Simulation summary

According to r²SCAN, rhombohedral CeOsP<sub>2</sub> [R-3m, rhombohedral] has a principal component of the electric field gradient at the osmium site of 8.01 ×10²¹ V/m², an asymmetry parameter η of the Os EFG tensor of 0.00, a modulus of the osmium nuclear quadrupole coupling e²Qq/h of 167 MHz and a highest Os NQR frequency of 83.3 MHz.
At the r²SCAN level, rhombohedral Rb<sub>12</sub>Au<sub>6</sub>O [R-3, rhombohedral] shows a principal component of the electric field gradient at the gold site of -4.65 ×10²¹ V/m², an asymmetry parameter η of the Au EFG tensor of 0.30, a modulus of the gold nuclear quadrupole coupling e²Qq/h of 61.4 MHz and a highest Au NQR frequency of 31.2 MHz.
At the r²SCAN level, tetragonal SrRh<sub>2</sub>Zn<sub>2</sub> [I4/mmm, tetragonal] shows a hull distance of 86 meV/atom.
At the r²SCAN+rVV10 level, zincblende manganese monotelluride shows a 1D u<sub>rms</sub>(Mn) at 0 K of 0.054 angstrom and a 1D u<sub>rms</sub>(Te) at 0 K of 0.045 angstrom.
According to r²SCAN + SOC, monoclinic Fe<sub>7</sub>Co [P2/m, monoclinic] has a magnetocrystalline anisotropy energy per unit volume of 0.20 MJ/m³, a magnetic anisotropy ΔE of 0.014 meV per magnetic atom, a μ₀H_K of 0.20 T, a dimensionless magnetic hardness (κ) of 0.20 and a BH_max limit of 366 kJ/m³.
According to r²SCAN with HSE06 band edges, a Sb atom occupying a Ge lattice site in orthorhombic lithium metagermanate [Cmc2<sub>1</sub>, orthorhombic] (under the most favorable growth conditions for the defect) (remark: further charges may be stable) has a formation energy at the VBM for charge state +1 of -1.67 eV, a formation energy at the VBM for charge state 0 of 2.00 eV and a formation energy at the VBM for charge state -1 of 5.55 eV.
At the r²SCAN + SOC level, monoclinic La<sub>2</sub>AlN<sub>3</sub> [C2/c, monoclinic] shows a Seebeck coefficient at zero doping and 900 K with 1/τ(E) ∝ DOS(E) of -954 uV/K.
At the HSE06 + SOC level, electrons in the conduction band of monoclinic bismuth metasilicate [C2/c, monoclinic] shows a (PF/τ)_max (600 K) of 10 ×10¹⁰ W/(m K² s) and a (PF/τ)_max (900 K) of 11 ×10¹⁰ W/(m K² s).